Calculated properties

harmonic transition-state theory on RPBE//rev-vdW-DF2 gives the reaction SiH3N(CH3)2* → SiH2N(CH3)2* + H* on Si-terminated C54-TiSi2(111) precovered with 8.8 Si per nm² (1.36 nm² cell) (remark: the reactant is unbound in this method, so this means little) a log10 k_f(200 °C) in s⁻¹ of 5.3, a log10 k_f(300 °C) in s⁻¹ of 6.4 and a log10 k_f(400 °C) in s⁻¹ of 7.2. r2SCAN+rVV10 predicts that the band of the Al-N stretch of N bonded to Al and two C (mixed with the symmetric N-C stretch of CH3 bonded to N; one mode per cell) at the reacting site after the step SiMe3(NMe2) → SiMe3* + NMe2* on bare AlN(10-10) (0.9 nm² cell) (remark: the product may have lower forms) has a wave number (harmonic) of 633 cm-1 and a vibrational wavenumber in the harmonic approximation with hydrogen exchanged for deuterium of 594 cm-1.